Computed values

Li4Hg2SiGeO8 in Pm was studied in r²SCAN (remark: doubtful), where its harmonic mean of the directional hole effective masses equals 1.430 m₀.
monoclinic Mo3 O12 W1 in Pm was studied in r²SCAN+rVV10, where its harmonic mean of the directional hole effective masses equals 1.708 m₀.
monoclinic Cd3 Hg1 Te5 Zn1 in Cm was studied in PBEsol, where its harmonic mean of the directional hole effective masses equals 0.093 m₀, its polycrystalline shear modulus in the Voigt-Reuss-Hill approximation equals 15.62 GPa, its modulus of elasticity (Hill average) equals 41.79 GPa, its isotropic Poisson ratio (VRH) equals 0.338 and its aggregate compressional wave velocity V<sub>P</sub> equals 3.187 km s⁻¹.
monoclinic Cd1 Mg1 O4 Zn2 in Pm (+4.5% [100]/[010] shear strain) was studied in WC, where its harmonic mean of the directional hole effective masses equals 0.525 m₀, its E(ε) − E(0) equals 2.497 meV atom⁻¹ and its shear stress σ<sub>s</sub> equals 1.365 GPa.
A 2D slab of Hf2 S4 Se2 Ti1 was studied in WC, where its harmonic mean of the directional hole effective masses equals 0.158 m₀.
GaBN2 in P3m1 was studied in r²SCAN+rVV10 (remark: doubtful), where its harmonic mean of the directional hole effective masses equals 0.535 m₀.
Within PBEsol, monoclinic In2 N3 Y1 in C2/c (remark: doubtful) is found to have a harmonic mean of the directional hole effective masses of 0.605 m₀.
Within r²SCAN+D3(BJ), α-lithium aluminum oxide (P = 6 GPa) is found to have a harmonic mean of the directional hole effective masses of 1.682 m₀.
monoclinic Al1 As3 Ga1 In1 in Cm (+0.5% axial strain in the [001] direction) was studied in PBEsol+D3, where its harmonic mean of the directional hole effective masses equals 0.108 m₀.
Within mBJ, tetragonal Hf2 S8 Ti1 Zr1 in P-42m (P = 7.5 GPa) (remark: doubtful) is found to have a harmonic mean of the directional hole effective masses of 0.654 m₀.
Within PBEsol, monoclinic Hg2 Mg1 Se6 Zn3 in Cc is found to have a harmonic mean of the directional hole effective masses of 0.148 m₀ and an E<sub>rel</sub> (reference: P1 ordering, 50% unlike pairs) of -0.840 meV atom⁻¹.
Na2TaNbO6 in R3 (+2% biaxial strain in the (0001) plane) was studied in PBE (remark: doubtful), where its harmonic mean of the directional hole effective masses equals 3.029 m₀.
orthorhombic Ca1 Hf2 O6 Sr1 in Amm2 was studied in PBE, where its harmonic mean of the directional hole effective masses equals 0.952 m₀.
Within PBEsol, cubic cesium thallium trichloride in Fm-3m is found to have a harmonic mean of the directional hole effective masses of 0.574 m₀.
Within BLYP, tetragonal La1 Na1 O6 Sn2 in I-42m is found to have a harmonic mean of the directional hole effective masses of 1.345 m₀.
Within PBEsol, Sr2ZrSnO6 in I4/m (+1.5% biaxial strain in the (001) plane) (remark: doubtful) is found to have a harmonic mean of the directional hole effective masses of 2.180 m₀.
orthorhombic C1 Li1 in Immm (+1% (001) biaxial strain) was studied in PBE, where its harmonic mean of the directional hole effective masses equals 1.898 m₀, its E(ε) − E(0) equals 0.889 meV atom⁻¹ and its direction-averaged in-plane stress σ<sub>ip</sub> (positive for tension) equals 1.190 GPa.
Within PBE, monoclinic Al3 N8 Sc3 Y2 in Cm is found to have a harmonic mean of the directional hole effective masses of 2.492 m₀.
Within LDA, monoclinic As1 S1 Se2 Tl3 in Cm (remark: doubtful: the gap is so narrow that the bands may be inverted) is found to have a harmonic mean of the directional hole effective masses of 0.248 m₀.
Within PBE, CuGaPCl in I212121 is found to have a harmonic mean of the directional hole effective masses of 0.568 m₀.
rhombohedral boron trioxide in R-3c (+3% (0001) biaxial strain) was studied in rev-vdW-DF2 (remark: doubtful), where its harmonic mean of the directional hole effective masses equals 2.084 m₀.
Within WC, orthorhombic As1 Ca1 I1 Mg1 in Pmm2 (remark: doubtful) is found to have a harmonic mean of the directional hole effective masses of 1.905 m₀.
Within PBEsol, tetragonal Cu1 Mn1 Rb1 S2 in I-4m2 is found to have a harmonic mean of the directional hole effective masses of 1.118 m₀ and a largest atomic spin magnetic moment of 3.607 μB.
ScInN2 in Pmm2 (+0.75% biaxial strain in the (001) plane) was studied in PBEsol (remark: doubtful), where its harmonic mean of the directional hole effective masses equals 0.817 m₀.
tetragonal calcium titanate perovskite (-3% [110] uniaxial strain, lateral dimensions fixed) was studied in r²SCAN, where its harmonic mean of the directional hole effective masses equals 0.676 m₀, its E(ε) − E(0) equals 12.02 meV atom⁻¹ and its axial stress under uniaxial loading (tensile positive) equals -11.31 GPa.
rhombohedral Ga1 La1 O6 Sc2 in R3 was studied in PBE, where its harmonic mean of the directional hole effective masses equals 1.833 m₀.
rhombohedral Al5 As2 Sb3 in R3m was studied in TPSS, where its harmonic mean of the directional hole effective masses equals 0.232 m₀.
Within PBEsol, orthorhombic O4 Te1 Zr1 in Cmmm is found to have a harmonic mean of the directional hole effective masses of 2.607 m₀, a polycrystalline shear modulus in the Voigt-Reuss-Hill approximation of 70.84 GPa and a modulus of elasticity (Hill average) of 187.8 GPa.
Within r²SCAN+D3(BJ)-ATM, orthorhombic Hf1 O8 Si3 in C222 (remark: doubtful) is found to have a harmonic mean of the directional hole effective masses of 2.354 m₀.
Within PBE, trigonal Al1 Ga1 N2 in P3m1 (-1.2% (0001) biaxial strain) is found to have a harmonic mean of the directional hole effective masses of 0.668 m₀, an E(ε) − E(0) of 4.523 meV atom⁻¹ and a direction-averaged in-plane stress σ<sub>ip</sub> (positive for tension) of -5.363 GPa.
Within r²SCAN, B1 lithium chloride (+1% (001) biaxial strain) (remark: doubtful) is found to have a harmonic mean of the directional hole effective masses of 1.173 m₀.
monoclinic Al1 In3 N6 Sc2 in Cm (-3.6% (001) biaxial strain) was studied in PBE, where its harmonic mean of the directional hole effective masses equals 0.567 m₀, its E(ε) − E(0) equals 33.36 meV atom⁻¹ and its direction-averaged in-plane stress σ<sub>ip</sub> (positive for tension) equals -12.38 GPa.